{"formula": "Y2Pt3CuGa4", "sg": "No. 115", "case": "neutral Cu_Pt center (5-fold site), 30-atom cell", "xc": "hybrid DFT (HSE06)", "density of states N(E) averaged over approximately EF ± 0.4 eV [states/eV per atom]": 0.418}
{"formula": "WPt12Cu3", "sg": "No. 123", "xc": "AM05", "density of states N(E) averaged over approximately EF ± 0.4 eV [states/eV per atom]": 0.849}
{"formula": "Ti5VN3", "sg": "No. 65", "xc": "DFT-PBEsol", "density of states N(E) averaged over approximately EF ± 0.4 eV [states/eV per atom]": 0.537}
{"formula": "WAlO4", "sg": "No. 65", "case": "Sc_W center, 1 in 4", "xc": "DFT (LDA)", "remark": "doubtful: the average over energy may be far from the value at the Fermi level itself, and can even change the other way", "density of states N(E) averaged over approximately EF ± 0.4 eV [states/eV per atom]": 0.126}
{"formula": "TiAl2", "sg": "No. 194", "case": "neutral V_Al center (site 2 of 2), 36-atom cell", "xc": "DFT-PBEsol", "density of states N(E) averaged over approximately EF ± 0.4 eV [states/eV per atom]": 0.645}
{"formula": "U3Au3Sn4", "sg": "No. 220", "case": "neutral V_Sn center, 40-atom cell", "xc": "DFT-PBEsol", "remark": "not the ground state", "density of states N(E) averaged over approximately EF ± 0.4 eV [states/eV per atom]": 2.248, "electron spin polarization in an energy window around EF [%]": 75.07, "total magnetic moment per cell [μ_B]": 22.75, "largest atomic spin magnetic moment [μ_B]": 1.890}
{"formula": "Ta2AgPd3Cu2", "sg": "No. 139", "xc": "N12", "density of states N(E) averaged over approximately EF ± 0.4 eV [states/eV per atom]": 0.539}
{"formula": "LaNi4B", "sg": "P-31m", "xc": "BEEF-vdW", "density of states N(E) averaged over approximately EF ± 0.4 eV [states/eV per atom]": 0.605}
{"formula": "SrCa2Ga2", "sg": "I4/mmm", "xc": "optB88-vdW", "density of states N(E) averaged over approximately EF ± 0.4 eV [states/eV per atom]": 0.872}
{"formula": "Ga3Al3N4P2", "sg": "No. 156", "case": "C_N center (site 3 of 4), 1 in 12", "xc": "hybrid DFT (HSE06)", "density of states N(E) averaged over approximately EF ± 0.4 eV [states/eV per atom]": 0.049}
{"formula": "CoPt2Ni", "sg": "Pmm2", "case": "neutral Pt vacancy (next to 4 Co, 2 Ni and 6 Pt), 32-atom cell", "xc": "DFT-PBEsol", "density of states N(E) averaged over approximately EF ± 0.4 eV [states/eV per atom]": 1.294, "electron spin polarization in an energy window around EF [%]": -46.00, "total magnetic moment per cell [μ_B]": 25.86, "largest atomic spin magnetic moment [μ_B]": 1.970}
{"formula": "LaPdHg", "sg": "No. 157", "xc": "DFT-PBEsol", "density of states N(E) averaged over approximately EF ± 0.4 eV [states/eV per atom]": 0.677}
{"formula": "La3W2N6", "sg": "No. 139", "xc": "DFT (r2SCAN)", "density of states N(E) averaged over approximately EF ± 0.4 eV [states/eV per atom]": 0.347}
{"formula": "VCr2AlB4", "sg": "No. 47", "case": "neutral Vac_Al center, 32-atom cell", "xc": "DFT (LDA)", "density of states N(E) averaged over approximately EF ± 0.4 eV [states/eV per atom]": 0.509}
{"formula": "infinite-layer SrCuO2", "sg": "P4/mmm", "case": "Au substituting for Cu, 1 in 8", "xc": "PBEsol+U", "density of states N(E) averaged over approximately EF ± 0.4 eV [states/eV per atom]": 0.185}
{"formula": "MgAgCu2", "sg": "No. 119", "xc": "hybrid DFT (HSE06)", "density of states N(E) averaged over approximately EF ± 0.4 eV [states/eV per atom]": 0.232}